First-principles data

crystal, symmetry, case, method, remark, substitution energy [eV]
Hf2S, "P63/mmc, No. 194", "niobium replacing hafnium (NbHf), 1 in 16", LAK, doubtful: it includes the strain energy of another functional's geometry, 0.98
orthorhombic PbO, -, "iridium replacing lead (IrPb), 1 in 16", r2SCAN meta-GGA, doubtful: it includes the strain energy of another functional's geometry, 3.69